C12H10Br3N2Sb (P-1) by r²SCAN+rVV10 -> band gap pressure coefficient -134 meV/GPa, computed V(dE_g/dV) 1.65 eV, computed direct band gap deformation potential ∂Eg,dir/∂ln V 1.20 eV, bulk modulus −V(∂P/∂V) 12.3 GPa
C3H8ON2 (Fdd2) by r²SCAN+rVV10 -> band gap pressure coefficient 179 meV/GPa, computed V(dE_g/dV) -2.15 eV, computed direct band gap deformation potential ∂Eg,dir/∂ln V -2.42 eV, bulk modulus −V(∂P/∂V) 12.0 GPa